Calculations on electrons in SrHf(BO3)2 [R-3] with HSE06+SOC yield a S at carrier concentration 1e+18 cm⁻³ and T = 600 K of -722 μV/K, a S at carrier concentration 1e+19 cm⁻³ and T = 600 K of -524 μV/K, a S at carrier concentration 1e+20 cm⁻³ and T = 600 K of -329 μV/K and a S at carrier concentration 1e+21 cm⁻³ and T = 600 K of -153 μV/K.

Calculations on hole carriers in rhombohedral barium lanthanum iridium oxide Ba3LaIrO6 [R-3c, No. 167] with r2SCAN+SOC (remark: The holes are so heavy that they may hop rather than move in bands, which the calculation assumes) yield a S at carrier concentration 1e+18 cm⁻³ and T = 600 K of 780 μV/K, a S at carrier concentration 1e+19 cm⁻³ and T = 600 K of 582 μV/K, a S at carrier concentration 1e+20 cm⁻³ and T = 600 K of 383 μV/K and a S at carrier concentration 1e+21 cm⁻³ and T = 600 K of 178 μV/K.

With r2SCAN+SOC, we obtain for electrons in Li4SeO5 [C2/c] a S at carrier concentration 1e+18 cm⁻³ and T = 600 K of -550 μV/K, a S at carrier concentration 1e+19 cm⁻³ and T = 600 K of -354 μV/K, a S at carrier concentration 1e+20 cm⁻³ and T = 600 K of -170 μV/K and a S at carrier concentration 1e+21 cm⁻³ and T = 600 K of -49 μV/K.

Calculations on electrons in Ti3O3N2 [Cmcm] with r2SCAN+SOC yield a S at carrier concentration 1e+18 cm⁻³ and T = 600 K of -677 μV/K, a S at carrier concentration 1e+19 cm⁻³ and T = 600 K of -479 μV/K, a S at carrier concentration 1e+20 cm⁻³ and T = 600 K of -286 μV/K and a S at carrier concentration 1e+21 cm⁻³ and T = 600 K of -115 μV/K.